Computed values

formula & symmetry & system & theory & result \\
\hline
GaAl2PAs2 & P3m1 & pressurized to 1 GPa & PBE+D3(BJ) & calculated bandgap energy 1.32 eV \\
TaVN2 & Pmm2 & uniaxially strained by -2% along [100] & PBE & lattice constant a 2.733 angstrom; b-axis length 2.878 angstrom; length of lattice vector c 4.941 angstrom; density 11.10 g/cc; average distance from each atom to its closest neighbor 2.130 angstrom; minimum first-shell coordination distance d_min of N 2.114 angstrom \\